Computed values

compound	symmetry	functional	remark	energy of mixing from InSn and InPb in the I-4m2 structure [meV/atom]
In$_{2}$SnPb intermetallic	No. 122	optB88-vdW	doubtful: it includes the strain energy of another functional's geometry	-3.953